When a Ga atom (bonded to 4 O; 3.66 Å from the defect) at an O vacancy (charge 0; the missing O was bonded to 1 In, 1 Ga and 2 Zn; nearest metals In at 1.6 Å, Zn at 1.8 Å, Ga at 2.3 Å, Zn at 2.8 Å and Ga at 3.4 Å) in a-InGaZnO4 cooled at a rate of 270 × 10¹² K/s is calculated with LAK on r2SCAN geometries (remark: such values missed their lab check; a learned potential made the glass), the gallium-71 quadrupolar coupling C_Q is 7.6 MHz.